Simulation summary

Q: What does PBE give for Sc2Os3Co2C4 (Pbam, no. 55)?
A: The magnetic moment is 0.00 μB per atom.

Q: What does PBEsol give for TaCrN2 (P4/mmm, no. 123) (biaxially strained by +3% in the (001) plane)?
A: The magnetic moment is 0.63 μB per atom.

Q: What does vdW-DF-cx give for Co3NiGe2 (Pm) (+1.5% shear strain between [100] and [010])?
A: The magnetic moment is 0.19 μB per atom.

Q: What does r2SCAN give for Co4GeTi (P-6m2, no. 187) (remark: doubtful)?
A: The magnetic moment is 0.60 μB per atom.

Task: estimate the PBEsol result for ThCr2Si2-type LaCo2P2 (ferromagnetic (001) planes stacked antiferromagnetically) (remark: doubtful).
Answer: magnetic moment 0.00 μB per atom
Measurements on LaCo2P2 (tetragonal, I4/mmm) find a saturation moment per atom of 0.156 μB (magnetic measurement).

Task: estimate the r2SCAN result for SrCo3Ru4O12 (Im-3).
Answer: magnetic moment 0.55 μB per atom

Q: What does PBE give for Ti6Mn6B (Fd-3m)?
A: The magnetic moment is 0.30 μB per atom.

Task: estimate the PBE+D3(BJ) result for copper(I) gallium oxide (CuGaO2) (P3m1, no. 156) (biaxially strained by -1% in the (0001) plane).
Answer: magnetic moment 0.03 μB per atom

Q: What does optB88-vdW give for MnAs (F-43m)?
A: The magnetic moment is 1.73 μB per atom.
Experimentally, MnAs (NiAs type, P63/mmc) has a saturation moment per atom of 1.7 μB (extrapolated to 0 K, magnetization).

Task: estimate the PBE+U result for NaCrSSe (R3m).
Answer: magnetic moment 0.75 μB per atom

Q: What does LDA give for C14 Laves phase NbFe2 (biaxially strained by -4.5% in the (0001) plane) (remark: doubtful)?
A: The magnetic moment is 0.19 μB per atom.

Task: estimate the PBE result for Hf3NbFe8 (P3m1, no. 156) (uniaxially strained by -0.8% along [0001]).
Answer: magnetic moment 0.96 μB per atom

Task: estimate the r²SCAN+rVV10 result for B2 CoFe (Pm-3m).
Answer: magnetic moment 2.40 μB per atom
As measured, it has a saturation moment per atom of 2.35 μB (CsCl type (B2), atomically ordered).

Q: What does PBE give for hexagonal dipraseodymium trioxide?
A: The magnetic moment is 0.80 μB per atom.

Q: What does rSCAN give for nickelous chloride (NiCl2) (C2/m, no. 12) (remark: not the ground state)?
A: The magnetic moment is 0.00 μB per atom.

Task: estimate the PBE+U result for RbCrPbO4 (Pnma, no. 62).
Answer: magnetic moment 0.14 μB per atom